According to HSE, ordered Hf0.5Ti2.5ZrO in I4/mmm, tetragonal has a theoretical band gap E_g of 0.00 eV. According to HSE, a (100)-oriented surface of B2La2N3Ni2Y in I4/mmm, tetragonal (3.6 Å slab) has a theoretical band gap E_g of 0.00 eV. At the MS-B86bl level, a (001) film of HfNb6Mo2 (about 9 Å thick (on the ordered crystal's own axes), with Ti for the outermost Nb) shows a theoretical band gap E_g of 0.00 eV. According to GGA-PBEsol, a (001) slab of intermetallic Sr2PdIn2 (roughly 11 angstroms thick, using the ordered phase's crystallographic axes, outermost indium atoms replaced by aluminum) has a theoretical band gap E_g of 0.00 eV.